| crystal | symmetry | case | theory | remark | result |
|---|---|---|---|---|---|
| Co2FeNi | P4/mmm | - | rSCAN | - | D(E) averaged from about 0.4 eV below to about 0.4 eV above EF 0.710 states/eV per atom; spin polarization P close to the Fermi level -65.25 %; largest local magnetic moment (spin contribution) 2.881 Bohr magnetons |
| YSc5N6 | P-3m1 | neutral Sc vacancy (site 2 of 3), 36-atom cell | DFT-PBE | doubtful | D(E) averaged from about 0.4 eV below to about 0.4 eV above EF 0.287 states/eV per atom |
| Hf2Si8TaTi | Pm | - | DFT-PBE | - | D(E) averaged from about 0.4 eV below to about 0.4 eV above EF 0.344 states/eV per atom |
| CoFe5 | P-3m1 | Cu incorporated on the Fe sublattice (Cu_Fe) (site 3 of 3), 20% copper-substituted, -0.8% equibiaxial strain in (0001) ∥ cubic {111} | AM05 | - | D(E) averaged from about 0.4 eV below to about 0.4 eV above EF 1.132 states/eV per atom; spin polarization P close to the Fermi level -27.14 %; cell spin magnetic moment 11.14 Bohr magnetons; largest local magnetic moment (spin contribution) 2.368 Bohr magnetons |
| Ni3Al5 | C2/m | neutral Al vacancy (next to 6 Al and 6 Ni), 32-atom cell | DFT (LDA) | - | D(E) averaged from about 0.4 eV below to about 0.4 eV above EF 0.422 states/eV per atom |
| Co3Ru2Si5 | P4/mmm | neutral missing Si atom (v_Si) (site 1 of 3), 40 atoms per supercell | DFT-r2SCAN | - | D(E) averaged from about 0.4 eV below to about 0.4 eV above EF 0.250 states/eV per atom; spin polarization P close to the Fermi level 20.17 %; cell spin magnetic moment 9.69 Bohr magnetons; largest local magnetic moment (spin contribution) 0.970 Bohr magnetons |
| GaZr2 | I4/mcm | - | MS2 | - | D(E) averaged from about 0.4 eV below to about 0.4 eV above EF 0.978 states/eV per atom |
| GePt6Si3 | C2/m | - | DFT-PBEsol | - | D(E) averaged from about 0.4 eV below to about 0.4 eV above EF 0.344 states/eV per atom; Pt3Ge2–Pt3Si2 mixing energy (Cmcm endmembers as reference) -3.718 meV per atom |
| Co3Fe4Ni | I4/mmm | neutral missing Co atom (v_Co) (site 1 of 2), 32 atoms per supercell | DFT-PBE | - | D(E) averaged from about 0.4 eV below to about 0.4 eV above EF 0.898 states/eV per atom; spin polarization P close to the Fermi level -65.73 %; cell spin magnetic moment 66.96 Bohr magnetons; largest local magnetic moment (spin contribution) 2.835 Bohr magnetons |
| ClK4P | R-3m | - | DFT-r2SCAN | doubtful | D(E) averaged from about 0.4 eV below to about 0.4 eV above EF 0.109 states/eV per atom |
| BrY | P-3m1 | - | DFT-r2SCAN | - | D(E) averaged from about 0.4 eV below to about 0.4 eV above EF 0.982 states/eV per atom |
| Al2C2Hf3W | P3m1 | B incorporated on the C sublattice (B_C) (next to 3 Hf and 3 W), 1-in-8 replacement | DFT-PBE | - | D(E) averaged from about 0.4 eV below to about 0.4 eV above EF 0.348 states/eV per atom |